DFT results

- CuGdS2 (space group No. 14): r²SCAN elastic shear modulus 44 GPa, elastic modulus (E) 113 GPa
- Y12Ni6Cd (space group Im-3): r²SCAN elastic shear modulus 26 GPa, elastic modulus (E) 68 GPa
- Mn4OF6 (space group No. 137): r²SCAN+U elastic shear modulus 40 GPa, elastic modulus (E) 108 GPa
- V2TiC2 (space group No. 71): r²SCAN elastic shear modulus 149 GPa, elastic modulus (E) 363 GPa